Computed values

crystal & system & theory & remark & result \\
\hline
amorphous Si3N4 with areal densities of 4.3 × 10¹⁴ NH2/cm² and 4.3 × 10¹⁴ NH/cm² & Hf atom (in Cl3Hf; bonded to 3 Cl, and to 3 N of the surface) of the adsorbed product of the step N-H* + HfCl4 → N-HfCl3* + HCl, 0.86 nm⁻² coverage & r2SCAN ΔSCF on r2SCAN+rVV10 geometries & not checked against measurements; one small patch, and a learned potential made the glass; the surface is metastable, as it has a lower form; the product may have lower forms; less sure for a transition metal in a compound & initial-state term of ΔE_B(Hf 4f7/2) relative to Hf attached to 4 Cl in HfCl4 gas -2.18 eV \\
Si(100)-(2×1) slab with one OH at the same end of every dimer in a row and one H at the opposite end & Hf atom (in C9H24HfN3; bonded to 3 N, and to O of the surface) of the adsorbed product of the step O-H* + Hf(NEtMe)4 → O-Hf(NEtMe)3* + HNEtMe, 0.85 nm⁻² coverage & r2SCAN ΔSCF on r2SCAN+rVV10 geometries & not checked against measurements; the product may have lower forms; less sure for a transition metal in a compound & initial-state part of the Hf 4f7/2 shift (relative to Hf bonded to 4 N in gaseous Hf(NEtMe)4) 0.90 eV \\